Simulation summary

HfB$_{2}$ (P6/mmm), vacancy-mediated migration of molybdenum, substitutional on the Hf site, paired with V_Hf | r²SCAN | net atomic charge of Mo from Bader analysis, lowest-energy state 0.92 e | magnetic moment of Mo in the lowest-energy state 0 μB | relaxation volume in the lowest-energy state -7.6 Å3 | closest Mo-B contact in the lowest-energy structure 2.49 Å | closest Mo-Hf contact in the lowest-energy structure 3.12 Å